- In7GaTe2Se6 (space group P3m1), neutral In vacancy (V(In)) (site 6 of 7), 48-atom cell: DD-RSH-CAM (remark: doubtful) net magnetic moment of the simulation cell (spin only) 0.500 μB, largest on-site spin moment 0.038 μB
- CdPSe2S (space group C2/m), isolated sheet, 2 layers: r2SCAN+D3(BJ) direction-averaged hole mass mh (harmonic mean) 0.559 mₑ
- LiO3 (100) (space group Imm2), 5.4 Å film: r²SCAN ionization potential 5.88 eV
- Sr5Sn3 (space group Fmmm), neutral H at an interstitial site (H(i)), 32-atom cell, Sn-rich: BEEF-vdW (remark: doubtful: it includes the strain energy of another functional's geometry) defect formation energy -0.76 eV
- MoCr4 (space group I4/m), (100) surface, 16.1 Å film: MS0 workfunction 4.30 eV
- BaAl2Sn2 (space group I4/mmm), neutral Ba vacancy (V(Ba)), 25-atom cell: r²SCAN N(E) within ~0.4 eV of EF 0.371 states/eV per atom
- Li3SbS3 (space group R-3), Si substituting for Sb, 1 in 4: PBEsol net magnetic moment of the simulation cell (spin only) 1 μB, largest on-site spin moment 0.247 μB
- ScSe2, neutral Se vacancy (V(Se)) (4-fold site) in a sheet, 36-atom cell: LDA ionization potential 6.06 eV
- MgCd2ZnO4 (space group P2/m), neutral Cd-on-Mg antisite defect (Cd(Mg)), 32-atom cell, from the pure elements: PET-MAD-S 1.6 (machine-learned potential) defect formation energy 3.60 eV
- TaWMo2 (space group Imm2), neutral W-on-Mo antisite defect (W(Mo)) (next to 2 Mo, 4 Ta and 2 W), 36-atom cell, from the pure elements: PBEsol defect formation energy 0.09 eV
- Hf2TiGeO8 (space group Pmmm), neutral Hf vacancy (site 1 of 2), 36-atom cell: PBEsol (remark: doubtful: the moment doesn't fit the electron count, so bands are partly filled on this k-mesh) net magnetic moment of the simulation cell (spin only) 3.858 μB, largest on-site spin moment 0.556 μB
- Ca4BiTe2Br (space group Cccm): HSE06 direction-averaged hole mass mh (harmonic mean) 0.310 mₑ, median optical transition energy 5.033 eV